DFT results

- Al-substituted rutile TiO$_2$ (8-f.u. supercell, 2 Al_Ti, 1 oxygen vacancy), most energetically favorable configuration examined, (100) film with +2% biaxial misfit strain, symmetry P1, ideal rutile parent-cell axes: PBEsol on r²SCAN+rVV10 geometries (remark: not checked against measurements) average Born effective charge of O along the a axis -2.46 e, mean oxygen dynamical effective charge along the b axis -2.59 e, average c-axis Born charge of oxygen -2.99 e
- a (001) superlattice of rock-salt MgO and BeO, 3 and 1 cation planes in turn, stress-free, space group P21, pseudocubic axes a ≤ b: PBEsol on r²SCAN+rVV10 geometries (remark: not checked against measurements; functionals give different space groups) average Born effective charge of O along the a axis -1.90 e, mean oxygen dynamical effective charge along the b axis -1.95 e, average c-axis Born charge of oxygen -1.99 e
- anatase TiO$_2$ supercell of 12 formula units with 2 Ti replaced by In and 1 O vacancy, relaxed to zero stress, lowest-energy configuration sampled, SG P1, axes as in ideal anatase, a ≤ b: PBEsol on r²SCAN+rVV10 geometries (remark: not checked against measurements) average Born effective charge of O along the a axis -2.97 e, mean oxygen dynamical effective charge along the b axis -2.64 e, average c-axis Born charge of oxygen -2.66 e
- perovskite modification of BaTiO$_3$, (111) film clamped to the lattice of SrRuO3, space group R3m, pseudocubic axes a ≤ b ≤ c: PBEsol on r²SCAN+rVV10 geometries (remark: not checked against measurements) average Born effective charge of O along the a axis -3.13 e, mean oxygen dynamical effective charge along the b axis -3.13 e, average c-axis Born charge of oxygen -3.14 e
- perovskite SrTiO3 with 1 Zn for Ti and 2 La for Sr in 8 formula units, lowest arrangement found, stress-free, space group P1, pseudocubic axes a ≤ b ≤ c: PBEsol on r²SCAN+rVV10 geometries (remark: not checked against measurements) average Born effective charge of O along the a axis -3.00 e, mean oxygen dynamical effective charge along the b axis -3.04 e, average c-axis Born charge of oxygen -3.03 e
- rutile TiO2 with 2 Al for Ti and 1 O vacancy in 8 formula units, lowest arrangement found, (101) film clamped to the lattice of IrO2, space group P1, the ideal rutile cell's axes: PBEsol on r²SCAN+rVV10 geometries (remark: not checked against measurements) average Born effective charge of O along the a axis -2.58 e, mean oxygen dynamical effective charge along the b axis -2.50 e, average c-axis Born charge of oxygen -3.02 e
- TiO$_2$ in the rutile structure with Sn occupying 1 of the Ti sites in 8 formula units, (110) film at +2% biaxial strain, space group Cm, the ideal rutile cell's axes a ≤ b: PBEsol on r²SCAN+rVV10 geometries (remark: not checked against measurements) average Born effective charge of O along the a axis -2.80 e, mean oxygen dynamical effective charge along the b axis -2.80 e, average c-axis Born charge of oxygen -3.42 e
- perovskite modification of CaTiO$_3$, (111) film clamped to the lattice of SrRuO3, space group Pc, pseudocubic axes a ≤ b ≤ c: PBEsol on r²SCAN+rVV10 geometries (remark: not checked against measurements) average Born effective charge of O along the a axis -3.02 e, mean oxygen dynamical effective charge along the b axis -3.02 e, average c-axis Born charge of oxygen -2.92 e
- defective SrHfO$_3$ (perovskite, 8 f.u. cell, 1 Hf vacancy + 2 O vacancies), most favorable arrangement found, cell and ions relaxed, space group P1, referred to pseudo-cubic axes a ≤ b ≤ c: PBEsol on r²SCAN+rVV10 geometries (remark: not checked against measurements) average Born effective charge of O along the a axis -2.53 e, mean oxygen dynamical effective charge along the b axis -2.52 e, average c-axis Born charge of oxygen -2.58 e
- perovskite modification of BaSnO$_3$, (110) film at +2% biaxial strain, space group Cmmm, pseudocubic axes a ≤ b: PBEsol on r²SCAN+rVV10 geometries (remark: not checked against measurements) average Born effective charge of O along the a axis -2.41 e, mean oxygen dynamical effective charge along the b axis -2.41 e, average c-axis Born charge of oxygen -2.42 e
- perovskite modification of CaTiO$_3$, (110)-oriented film under 0% biaxial strain, space group P$\bar{1}$, pseudocubic setting with a ≤ b: PBEsol on r²SCAN+rVV10 geometries (remark: not checked against measurements) average Born effective charge of O along the a axis -3.14 e, mean oxygen dynamical effective charge along the b axis -3.14 e, average c-axis Born charge of oxygen -3.15 e
- perovskite modification of CaTiO$_3$, (001) film clamped to the lattice of SrMoO3, space group Pmn21, pseudocubic axes a ≤ b: PBEsol on r²SCAN+rVV10 geometries (remark: not checked against measurements) average Born effective charge of O along the a axis -2.64 e, mean oxygen dynamical effective charge along the b axis -2.64 e, average c-axis Born charge of oxygen -3.00 e
- perovskite SrHfO3 with 1 Al for Hf and 1 Ta for Hf in 8 formula units, lowest arrangement found, stress-free, space group P-1, pseudocubic axes a ≤ b ≤ c: PBEsol on r²SCAN+rVV10 geometries (remark: not checked against measurements) average Born effective charge of O along the a axis -2.71 e, mean oxygen dynamical effective charge along the b axis -2.71 e, average c-axis Born charge of oxygen -2.70 e
- anatase-phase TiO$_2$ with 2 Ca substituted for Ti and 2 O atoms removed in a cell of 8 formula units, space group P$\bar{1}$, lowest-energy configuration sampled, fully relaxed at zero pressure, a ≤ b in the parent anatase frame: PBEsol on r²SCAN+rVV10 geometries (remark: not checked against measurements; the anatase cell is probably only metastable; the anatase cell is partly reconstructed) average Born effective charge of O along the a axis -2.44 e, mean oxygen dynamical effective charge along the b axis -2.24 e, average c-axis Born charge of oxygen -2.54 e
- Ca$_3$Ti$_2$O$_7$ in the Ruddlesden-Popper structure, (001) film at +2% biaxial strain, space group Cmc21, the ideal Ruddlesden-Popper cell's axes a ≤ b: PBEsol on r²SCAN+rVV10 geometries (remark: not checked against measurements) average Born effective charge of O along the a axis -2.80 e, mean oxygen dynamical effective charge along the b axis -2.80 e, average c-axis Born charge of oxygen -2.75 e
- a (100) superlattice of rutile TiO2 and GeO2, 1 and 1 cation planes in turn, stress-free, space group Cmmm, the ideal rutile cell's axes: PBEsol on r²SCAN+rVV10 geometries (remark: not checked against measurements) average Born effective charge of O along the a axis -2.50 e, mean oxygen dynamical effective charge along the b axis -2.50 e, average c-axis Born charge of oxygen -3.00 e